First-principles data

GaInZnO$_4$ in R3m, Al$_{\mathrm{i}}$ defect, chemical potentials referenced to the elemental phases; r2SCAN with HSE06 band edges (remark: a lower state may be missing; the guest may have taken a host atom's site; an unsure finite-size correction; not checked against measurements); formation energy for E$_F$ in the middle of the band gap -4.38 eV; defect charge state q (E$_F$ at midgap) 3 e